Computed values

crystal & symmetry & method & result \\
\hline
BaAlOsO₆ & P312, no. 149 & r2SCAN meta-GGA & hole mass (in the ab plane) 3.9 m_e; hole mass (along c) 9.0 m_e \\
Cu₆OF₁₁ & P1, no. 1 & r2SCAN meta-GGA & hole mass (at 18° from a) 3.9 m_e; hole mass (at 19° from the normal to the ab plane) 5.8 m_e; hole mass (at 4° from the normal to the ac plane) 38 m_e \\
NaSr₂AcF₈ & Pmmm, no. 47 & r2SCAN meta-GGA & hole mass (along b) 1.4 m_e \\
C₈H₁₁Cl₃CuN₄O₃ & P1̄, no. 2 & r²SCAN+rVV10 & hole mass (along b) 6.3 m_e \\
C5H8N6O & P-1 & r²SCAN+rVV10 & hole mass (along c) 2.0 m_e; hole mass (at 8° from b) 47 m_e \\
CsRbVS3 & C2/m & r²SCAN+rVV10 & hole mass (along b) 1.7 m_e; hole mass (along c) 37 m_e \\
Y₂Ag₃BiS₆ & C2/m, no. 12 & r2SCAN meta-GGA & hole mass (along b) 0.23 m_e; hole mass (along c) 0.28 m_e; hole mass (normal to the bc plane) 21 m_e \\
CuSn(SO₄)₂ & P1̄, no. 2 & r2SCAN meta-GGA & hole mass (at 20° from [1−10]) 5.9 m_e; hole mass (at 15° from c) 12 m_e; hole mass (at 23° from a) 28 m_e \\
FeZrTaO₆ & P4₂nm, no. 102 & r²SCAN+U & hole mass (in the ab plane) 2.0 m_e; hole mass (along c) 2.4 m_e \\
YSc₂IO₈ & Cmmm, no. 65 & r2SCAN meta-GGA & hole mass (along b) 0.41 m_e; hole mass (along c) 5.2 m_e; hole mass (along a) 26 m_e \\
K₃Tl₃CrBr₈ & C2/m, no. 12 & r²SCAN+U+rVV10 & hole mass (at 21° from [101]) 7.1 m_e; hole mass (along b) 16 m_e; hole mass (at 13° from [10−1]) 19 m_e \\
K₂NaRuCl₆ & C2/m, no. 12 & r²SCAN+rVV10 & hole mass (at 11° from the normal to the ab plane) 2.6 m_e; hole mass (along b) 3.3 m_e; hole mass (at 11° from a) 5.6 m_e \\